Simulation summary

r2SCAN predicts that wurtzite AlN with Zn on 16.7% of the cation sites and Si on 16.7% of the cation sites ((0001) film at -3% biaxial strain, one quasi-random Al32Zn8Si8N48 cell) (remark: not checked against measurements) has a c-axis longitudinal speed of sound under open-circuit conditions of 10.89 km s⁻¹.